Cu3 La2 Rh1 [Pmm2]; r²SCAN; real part ε_1 of the complex permittivity for 633 nm light: -2.8; imaginary part of the relative permittivity at 633 nm: 22
Cu2 Pd5 Ti1 [Pbam]; r²SCAN; real part ε_1 of the complex permittivity for 633 nm light: -12; imaginary part of the relative permittivity at 633 nm: 34
Ca2 Cu9 Sr1 [R-3m]; r²SCAN; real part ε_1 of the complex permittivity for 633 nm light: -9.4; imaginary part of the relative permittivity at 633 nm: 8.0
Y5AgZn2 [I4/mcm]; r²SCAN; real part ε_1 of the complex permittivity for 633 nm light: -9.2; imaginary part of the relative permittivity at 633 nm: 11
Ag6 Cr1 O8 Si1 [I41/amd]; r²SCAN; real part ε_1 of the complex permittivity for 633 nm light: 8.6; imaginary part of the relative permittivity at 633 nm: 2.5
Ba2 In1 O6 Ti1 [Fm-3m]; r²SCAN; real part ε_1 of the complex permittivity for 633 nm light: 2.7; imaginary part of the relative permittivity at 633 nm: 0.36
Ag1 Al5 Sc6 [Cmmm]; r²SCAN; real part ε_1 of the complex permittivity for 633 nm light: -1.9; imaginary part of the relative permittivity at 633 nm: 25
As4 Hf1 Mg1 Sc2 [P2/m]; r²SCAN; real part ε_1 of the complex permittivity for 633 nm light: 11; imaginary part of the relative permittivity at 633 nm: 16
Rh3PdSi2 [Pmc21]; r²SCAN; real part ε_1 of the complex permittivity for 633 nm light: 0.67; imaginary part of the relative permittivity at 633 nm: 19
ThCr2Si2-type PrNi2As2 [I4/mmm]; r²SCAN; real part ε_1 of the complex permittivity for 633 nm light: -2.6; imaginary part of the relative permittivity at 633 nm: 13
Ca5 Zn6 [Cmmm]; r²SCAN; real part ε_1 of the complex permittivity for 633 nm light: -13; imaginary part of the relative permittivity at 633 nm: 7.9
Ga1 Y1 Zr1 [I4/mmm]; r²SCAN; real part ε_1 of the complex permittivity for 633 nm light: -5.6; imaginary part of the relative permittivity at 633 nm: 12
Ag1 Au6 Ge1 [P4/mmm]; r²SCAN; real part ε_1 of the complex permittivity for 633 nm light: -13; imaginary part of the relative permittivity at 633 nm: 14
Ca1 In2 Mg3 [C2/m]; r²SCAN; real part ε_1 of the complex permittivity for 633 nm light: -15; imaginary part of the relative permittivity at 633 nm: 28
Cu2 Ge1 Hg1 Se2 Te2 [C2]; r2SCAN+rVV10; real part ε_1 of the complex permittivity for 633 nm light: 7.4; imaginary part of the relative permittivity at 633 nm: 7.6
Ce2 Ge3 Li2 [Cmcm]; r²SCAN; real part ε_1 of the complex permittivity for 633 nm light: 9.7; imaginary part of the relative permittivity at 633 nm: 18